crystal; space group; system; method; remark; E_surf [J m⁻²]
BaAuIn2Si (barium gold indium silicide); I4mm, #107; (100) facet, 4.6-Å-thick slab; HSE06; doubtful: it includes the strain energy of another functional's geometry; 0.68
Hf-Rh-Zn compound Hf4Rh3Zn; I4/mmm, #139; (100) facet, 6.9-Å-thick slab; r2SCAN+SOC; doubtful: it includes the strain energy of another functional's geometry; 1.65
Ti-Rh compound TiRh3; Pm-3m, #221; (111) facet, 6.6-Å-thick slab; PBEsol; -; 2.54
Au-Sn compound AuSn; Pnma, #62; (100) facet, 8.7-Å-thick slab; PBEsol; -; 0.77
B5PAs2Sb2; Imm2; (010) surface, 3.5 Å film; r2SCAN; -; 0.98
TiPo(11-20) surface; P6_3/mmc, #194; 5.6-Å-thick slab; r2SCAN; -; 0.50
Nb-Ru-Rh-Al compound NbRu2RhAl2; P4mm, #99; (110) facet, 8.6-Å-thick slab; HSE06; doubtful: it includes the strain energy of another functional's geometry; 2.28
YScSe2 (yttrium scandium selenide); P-3m1, #164; (11-20) facet, 9.5-Å-thick slab; LDA; doubtful: it includes the strain energy of another functional's geometry; 1.11
V-W-Mo compound V2WMo2; R-3m, #166; (0001) facet, 13.3-Å-thick slab; MS-B86bl; doubtful: it includes the strain energy of another functional's geometry; 3.28
AuAg4In; C2/m; (100) surface, 13.0 Å film; HSE06; doubtful: it includes the strain energy of another functional's geometry; 0.83
V-Pt-Pd compound V2Pt3Pd; Cmmm, #65; (100) facet, 7.7-Å-thick slab; BEEF-vdW; doubtful: it includes the strain energy of another functional's geometry; 2.08
TiNb2Ge2 (titanium niobium germanide); P4/mbm, #127; (100) facet, 6.7-Å-thick slab; PET-MAD-S 1.6 (machine-learned potential); -; 2.45
Sc4Ga2O (scandium gallium oxide); I4/mmm, #139; (100) facet, 10.4-Å-thick slab; r2SCAN; -; 1.48
Sc-Pt-Ga compound ScPt3Ga3; R-3, #148; (10-11) facet, 11.0-Å-thick slab; optPBE-vdW; doubtful: it includes the strain energy of another functional's geometry; 1.27
alpha2-Ti3Al(10-11) surface; -; 10.1-Å-thick slab; r2SCAN; -; 2.26
ordered Cd0.8Hg0.2S0.8Se0.2(010) surface; Cm, #8; 6.2-Å-thick slab; PET-MAD-S 1.6+D3(BJ) (machine-learned potential); -; 0.55